Within rMS-RPBEl, the (11-20) surface of Ga4BP5 (R3m, No. 160) (7.4 Å slab) is found to have a valence band maximum below the vacuum level of 5.35 eV.
The (11-20) surface of KLuO2 (R-3m, No. 166) (6.7 Å slab) was studied in DFT-r2SCAN, where its valence band maximum below the vacuum level equals 3.79 eV.
Within DFT-r2SCAN, the (001) surface of SrH4N2 (I41/amd) (10.9 Å film) is found to have a valence band maximum below the vacuum level of 4.03 eV.
Within DFT-r2SCAN, the (11-20) surface of PbSn2Se2Te (P3m1) (8.6 Å film) is found to have a valence band maximum below the vacuum level of 4.68 eV.
The (001) surface of TiGeO4 (P2_1/c, No. 14) (9.8 Å slab) was studied in r2SCAN+rVV10, where its valence band maximum below the vacuum level equals 7.13 eV.
The (001) surface of Cd3O2Cl2 (P2_1/c, No. 14) (11.9 Å slab) was studied in DFT-r2SCAN, where its valence band maximum below the vacuum level equals 6.57 eV.
Within TASK, the (100) surface of BaAg2SiSe2Te2 (C2, No. 5) (3.7 Å slab) is found to have a valence band maximum below the vacuum level of 5.44 eV.
The (11-20) surface of ZnSiO3 ilmenite (9.5 Å slab) was studied in r2SCAN+D3(BJ)-ATM, where its valence band maximum below the vacuum level equals 7.41 eV.
Within DFT-r2SCAN, a sheet of Sn3S5Se (remark: doubtful) is found to have a valence band maximum below the vacuum level of 6.89 eV.
Within r2SCAN+rVV10, the (100) surface of Li2HgSiSe4 (I-42m, No. 121) (14.3 Å slab) is found to have a valence band maximum below the vacuum level of 5.19 eV.
An isolated sheet of P2WO8 (P-3m1, No. 164) (2L) was studied in DFT-HSE06, where its valence band maximum below the vacuum level equals 11.06 eV.
Within rVV10, a sheet of Cu2CrS4 (I-42m) (2 layers) is found to have a valence band maximum below the vacuum level of 5.55 eV.
The (11-20) surface of CaAuAs (P6_3mc, No. 186) (4.4 Å slab) was studied in DFT-PBEsol, where its valence band maximum below the vacuum level equals 4.12 eV.
Within r2SCAN+D3(BJ), the (100) surface of RbMgSb (P4/nmm, No. 129) (17.0 Å slab) is found to have a valence band maximum below the vacuum level of 3.56 eV.
The (11-20) surface of SrSbAsO6 (P312, No. 149) (7.7 Å slab) was studied in DFT-HSE06, where its valence band maximum below the vacuum level equals 8.24 eV.
The (010) surface of BaTeI (Immm, No. 71) (9.7 Å slab) was studied in HSE12, where its valence band maximum below the vacuum level equals 5.34 eV.
The (010) surface of InGa2Sb3 (Cmc2_1, No. 36) (11.4 Å slab) was studied in TASK, where its valence band maximum below the vacuum level equals 4.57 eV.
A thin film exposing the (11-20) face of ScCuO2 (with a thickness of about 10 Å) was studied in DFT-r2SCAN, where its valence band maximum below the vacuum level equals 4.29 eV.
Within DFT-PBEsol, the (001) surface of TlHfSe2Cl (P2_1/m, No. 11) (8.5 Å slab) is found to have a valence band maximum below the vacuum level of 5.66 eV.
Within HISS, the (11-20) surface of La2AsSb (P6_3/mmc, No. 194) (4.4 Å slab) (remark: doubtful: this k-mesh is coarse for a metal) is found to have a valence band maximum below the vacuum level of 4.12 eV.
Within DFT-r2SCAN, the (010) surface of SrCF (C2/m) (8.1 Å film) is found to have a valence band maximum below the vacuum level of 4.80 eV.
An isolated sheet of LaAt3 (Cmcm, No. 63) (2L) was studied in DFT (LDA), where its valence band maximum below the vacuum level equals 5.54 eV.
Measurements on ZnSe (F-43m) find an ionisation energy of 6.7 eV (sum of band gap and electron affinity). The (010) surface of ZnSe (Pmmn, No. 59) (12.3 Å slab) was studied in DFT (LDA), where its valence band maximum below the vacuum level equals 5.75 eV.
Within DFT-r2SCAN, the (11-20) surface of CaAlSiH (P3m1, No. 156) (6.2 Å slab) is found to have a valence band maximum below the vacuum level of 4.37 eV.